Calculated properties

Q: What does r2SCAN+rVV10 give for an isolated Ru adatom on W(110) with 25% Ni in the top layer (remark: the added element's arrangement is assumed)?
A: The distance to the nearest W atom (at its lowest site) is 2.39 Å, the height above the clean surface's outermost atom (at its lowest site) is 1.80 Å, the Bader charge (at its lowest site) is -0.63 e and the magnitude of its Hirshfeld spin moment (at its lowest site) is 0.00 μB.

Task: estimate the r2SCAN+rVV10 result for a single Ir adatom on bare WC(0001), ending in W.
Answer: distance to the nearest W atom (at its lowest site) 2.49 Å, height above the clean surface's outermost atom (at its lowest site) 1.85 Å, Bader charge (at its lowest site) -0.84 e and magnitude of its Hirshfeld spin moment (at its lowest site) 0.42 μB